DFT results

According to r2SCAN+U, FePtO2 in R-3m, rhombohedral (remark: metallic, and in good metals electrons carry most of the heat) has a B/G of 2.55, a compressional wave velocity of 5.49 km s⁻¹, a transverse sound velocity of 2.78 km s⁻¹, a Debye sound velocity vD of 3.12 km s⁻¹, a Debye temperature θD of 410 K and a minimum lattice thermal conductivity of 1.2 W/mK.

According to r2SCAN, LaCuZn2Ga in Imm2, orthorhombic has a 450 nm reflectance of 56 %, a 550 nm reflectance of 56 %, a 633 nm reflectance of 59 % and a 650 nm reflectance of 60 %.

At the r2SCAN level, LaNi5Sn2 in Immm, orthorhombic shows an imaginary part of the interband dielectric function at 3 eV of 11 and an imaginary part of the interband dielectric function at 5 eV of 8.1.

At the r2SCAN level, Fr2CaZn3F12 in R-3m, rhombohedral shows an average QTAIM charge of Fr of 0.96 e, an average QTAIM charge of Ca of 1.69 e, an average QTAIM charge of Zn of 1.69 e and an average QTAIM charge of F of -0.72 e.

According to r2SCAN, CuAgSn4 in C2/c, monoclinic has an average QTAIM charge of Cu of -0.31 e, an average QTAIM charge of Ag of -0.28 e and an average QTAIM charge of Sn of 0.15 e.

According to r2SCAN, LaRuIn2 in Cmcm, orthorhombic has an average QTAIM charge of La of 1.25 e, an average QTAIM charge of Ru of -1.07 e and an average QTAIM charge of In of -0.09 e.

According to r2SCAN, PaNF in R-3m, rhombohedral has a shortest Pa–N distance of 2.26 Å and a shortest Pa–F distance of 2.58 Å.

At the r2SCAN+rVV10 level, Pb2As2Po5 in P-3m1, trigonal shows a calculated band gap Eg of 0.00 eV.

At the r2SCAN level, SrAg6Sb2 in P4/mmm, tetragonal shows a real part ε1 of the complex permittivity for 633 nm light of -4.0 and an optical dielectric constant (imaginary part, 633 nm) of 8.5.

According to r2SCAN, Y2MgCBi in P4/mmm, tetragonal has a DOS at EF with SOC of 0.34 per eV per atom.

According to r2SCAN+U shifted to the HSE06 gap, TlGaUBr6 in P-31c, trigonal has a refractive index perpendicular to the c axis at 589 nm of 2.03 and a refractive index n in the crystallographic c direction at λ = 589 nm of 1.95.

According to r2SCAN, MgTa2N3 in P6_3/mcm, hexagonal has a modulus of elasticity in shear of 220 GPa, an elastic modulus (E) of 529 GPa, a Poisson's ratio of 0.20, a crystallographic density Dx of 11.6 g cm⁻³, a bulk modulus (K) of 295 GPa and a universal anisotropic index of 0.01.

At the r2SCAN+rVV10 level, CsTlSnCl4 in I4mm, tetragonal shows a me* in the ab plane of 0.27 mₑ and an electron effective mass me* along the c direction of 33 mₑ.

At the r2SCAN level, Ca2Pt3Al9 in C2/c, monoclinic shows a DOS at EF with SOC of 0.16 per eV per atom and an E_coh (SOC) of 4.57 eV per atom.

At the r2SCAN+rVV10 level, SnBi2 in C2/m, monoclinic shows an atomic volume of 31.9 Å^3/atom.

At the r2SCAN+rVV10 level, Cs2Sn2Se2S in C2/m, monoclinic shows a Cs 5p electron count per atom (filled states) of 6.0, a DOS-weighted average of E − E_VBM over occupied Cs 5p states of -9.35 eV, a Sn 5s electron count per atom (filled states) of 1.7, a DOS-weighted average of E − E_VBM over occupied Sn 5s states of -6.62 eV, a Sn 5p electron count per atom (filled states) of 2.0 and a Se 4p electron count per atom (filled states) of 4.8.

According to r2SCAN shifted to the HSE06 gap, HfZrGe2O8 in I-4m2, tetragonal has a lowest photon energy with direct absorption coefficient α_dir ≥ 1 μm⁻¹ of 6.49 eV, a calculated absorption edge offset above Eg of 0.20 eV, a lowest photon energy with direct absorption coefficient α_dir ≥ 10 μm⁻¹ of 7.05 eV, a direct absorption coefficient at 589 nm of 0.00 per μm and an ideal solar cell efficiency for a 0.5 μm thick absorber with direct absorption only of 0.0 %.

According to r2SCAN, La2Au4ZnAl3 in P-4m2, tetragonal (remark: metallic, and in good metals electrons carry most of the heat) has a B/G of 3.09, a compressional wave velocity of 3.86 km s⁻¹, a transverse sound velocity of 1.83 km s⁻¹, a Debye sound velocity vD of 2.06 km s⁻¹, a Debye temperature θD of 223 K and a minimum lattice thermal conductivity of 0.55 W/mK.

According to r2SCAN, Sr2PtSn3 in Fmmm, orthorhombic has an atomic volume of 30.0 Å^3/atom.

According to r2SCAN+rVV10 shifted to the HSE06 gap, Bi3SbSe3 in P2_1/m, monoclinic has a long-wavelength refractive index of 6.08, a high-frequency dielectric constant ε∞ of 37.0, an index of refraction n for 589 nm light of 2.67, an optical birefringence (λ → ∞) of 0.986, an optical anisotropy Δn (589 nm) of 1.006 and a lowest photon energy with direct absorption coefficient α_dir ≥ 1 μm⁻¹ of 0.87 eV.

According to r2SCAN, Zr6GeP2 in P-62m, hexagonal has a modulus of elasticity in shear of 77.7 GPa, an elastic modulus (E) of 196 GPa, a Poisson's ratio of 0.26, a crystallographic density Dx of 6.54 g cm⁻³, a bulk modulus (K) of 138 GPa and a universal anisotropic index of 0.05.

At the r2SCAN level, LaCo6Sn4 in P-6m2, hexagonal shows a Vzz(La) of -3.97 ×10²¹ V/m², a lanthanum electric field gradient (EFG) asymmetry parameter of 0.00, a magnitude of the La quadrupole coupling constant of 19.8 MHz and a highest NQR transition frequency for La of 4.24 MHz.

At the r2SCAN+rVV10 level, NaInAl2Br8 in P-3m1 shows an atomic volume of 36.9 Å^3/atom.

At the r2SCAN level, Y2VRu3 in Cmmm, orthorhombic shows an unscreened intraband plasma energy of 4.24 eV, a minimum unscreened plasma energy over polarizations of 4.06 eV, a lowest plasmon frequency of 11.39 eV, a Q_LSP (−ε′/ε″) at 633 nm of 0.11, a total solar absorptance of an opaque surface of 39 % and a VLT (10 nm film) of 16 %.